First-principles data

According to Boltzmann equation in r²SCAN, with C's mass set to 56, Lu4C3 [I-43d] (temperature: 600, mass of: C, mass: 56.0) has a share of κ_lat due to interband phonon tunnelling at 600 K (r2SCAN, Boltzmann equation, mass substitution on one element) of 32 %, a 4-phonon to total scattering rate ratio τ_4ph⁻¹/τ_tot⁻¹ for heat-carrying modes with one element's mass rescaled (phonon BTE, r2SCAN, 600 K) of 31 %, a Λ50 at 600 K (phonon BTE, r2SCAN, mass of one element changed) of 2.4 nm, a lattice thermal conductivity along the a axis at 600 K from the Boltzmann transport equation in r2SCAN with the atomic mass of one element changed of 1.62 W/m-K, a κL along b at 600 K (r2SCAN, phonon BTE, modified mass for one element) of 1.62 W/m-K and a c-axis lattice thermal conductivity at 600 K from the Boltzmann transport equation in r2SCAN with the atomic mass of one element altered of 1.62 W/m-K.